With r²SCAN shifted to the HSE06 gap+SOC, we obtain for LaOI in P4/nmm an absorption threshold for vertical transitions at α = 1 μm⁻¹ of 4.67 eV, a computed absorption onset energy minus bandgap of 0.39 eV, an absorption threshold for vertical transitions at α = 10 μm⁻¹ of 5.19 eV, a direct absorption coefficient at 589 nm of 0.00 per μm and a limiting efficiency of a 0.5-micrometre-thick solar cell based on the direct absorption spectrum of 0.0 %. With r2SCAN meta-GGA, we obtain for Rh4SnSb in Cmcm, #63 an average partial charge on rhodium by Bader partitioning of -0.37 e, an average partial charge on tin by Bader partitioning of 0.86 e and an average partial charge on antimony by Bader partitioning of 0.64 e. Calculations on Ba2LaNbO6 in R-3, #148 with r²SCAN shifted to the HSE06 gap yield a zero-frequency electronic refractive index of 2.06, an electronic part of the relative permittivity (ε_el) of 4.24, an index of refraction n for 589 nm light of 2.11, a long-wavelength birefringence of 0.024, a birefringence value (Δn) at λ = 589 nm of 0.026 and a constringence of 31. Calculations on Fe6CoIr in Cmmm, #65 with r2SCAN meta-GGA yield a reflection dip wavelength λ_dip of 410 nm and a reflectance at the local minimum of the reflection spectrum of 51 %. With r²SCAN+U, we obtain for Mg(VO)2(PO4)2 in C2, #5 an average partial charge on magnesium by Bader partitioning of 1.78 e, an average partial charge on vanadium by Bader partitioning of 2.18 e, an average partial charge on phosphorus by Bader partitioning of 3.89 e and an average partial charge on oxygen by Bader partitioning of -1.39 e. Calculations on FePt2 in Cmcm, #63 with r2SCAN meta-GGA yield an elastic shear modulus of 85.2 GPa, a modulus of elasticity in tension of 228 GPa, a lateral contraction ratio ν of 0.33, a mass per unit volume of 17.1 g/cm3, a K of 229 GPa and an A_U of 0.52. With HSE06 hybrid DFT, we obtain for Hg2VF8 in C2/m, #12 a computed band gap E_g of 3.4 eV. With r2SCAN meta-GGA, we obtain for Zr4Co3Ni in Pmm2 a density of states at the Fermi level of 0.77 per eV per atom. With r2SCAN meta-GGA, we obtain for CuHf2F11 in C2/c, #15 a magnetic moment of 0.1 μB/atom. With r2SCAN meta-GGA, we obtain for YScAl3Si2 in Cm, #8 a mean Bader basin volume V_Bader of Y of 15.2 Å³, a mean Bader basin volume V_Bader of Sc of 11.9 Å³, a mean Bader basin volume V_Bader of Al of 15.8 Å³ and a mean Bader basin volume V_Bader of Si of 25.7 Å³. Calculations on Fe5Co4 in I4/mmm, #139 with r2SCAN meta-GGA yield a saturation magnetization of 2.44 T and a Fermi-level spin polarization of -40 %. With r2SCAN meta-GGA, we obtain for Hf3Si2 in P4/mbm, #127 a heat of formation of -0.8 eV per atom. With r2SCAN meta-GGA, we obtain for La2MgAg4In3 in P-4m2, #115 an incompressibility of 66 GPa. With r²SCAN+rVV10, we obtain for Sr2GeAs2 in P21/c, #14 an elastic constant C44 of 25.9 GPa, an elastic constant C55 of 26.3 GPa, an elastic constant C66 of 32.4 GPa, an elastic constant C15 of 4.6 GPa, an elastic constant C25 of -9.7 GPa and an elastic constant C35 of 9.6 GPa. With r²SCAN+U+rVV10, we obtain for TlRhVCl6 in P312, #149 an electron density-of-states effective mass of 2.7 m₀, a CB effective density of states at room temperature of 1.1e+20 cm^-3, an energy of the next same-spin conduction band above the lowest conduction band of 0.15 eV, an energy of the opposite-spin conduction band minimum above the CBM of 0.04 eV, an effective mass (holes) of 5.6 m₀ and a hole density-of-states effective mass of 4.8 m₀. With r2SCAN meta-GGA, we obtain for Mg5Pd4Ag in P4/mmm, #123 a number of 4d electrons per palladium atom in filled states of 9.7, a Pd 4d-band center vs. E_F (occupied states) of -3.23 eV, a number of 4d electrons per silver atom in filled states of 9.9 and an Ag 4d-band center vs. E_F (occupied states) of -5.36 eV.